Crystal, Case, Theory, Remark, "E_B(Zn 2p3/2) (adsorbate-free surface E_vac = 0, calibrated to one experimental line) [eV]"
"(0001) face of wurtzite-structure ZnO after hydroxylation, carrying 5.6 OH bridges per nm²", "surface Zn atom (bonded to 3 O, and to N of the adsorbate; 1.4 Å below the adsorbate-free surface's top heavy atom; one of 2 alike) beside intact adsorbed N2H4, areal coverage of 0.92 per square nanometer", PBEsol ΔSCF on r2SCAN+rVV10 geometries, "the slab has an unscreened polarization field; the slab's own field lowers the top's lines by roughly 0.2 eV against the substrate's; its calibration, in a metal, may not carry over; a bond of the surface opens", 1024.45
"chlorinated α-Al2O3 (0001), terminal Cl at 5.1 nm⁻², bridging OH at 5.1 nm⁻²", "Zn atom (in C2H5Zn; bonded to C, and to 2 O of the surface) of the adsorbed product of the step O-H* + ZnEt2 → O-ZnEt* + C2H6, areal coverage of 0.73 per square nanometer", HSE06 ΔSCF on r2SCAN+rVV10 geometries, "its lab check passed, but had no case like this; its calibration, in a metal, may not carry over; the product may have lower forms", 1028.98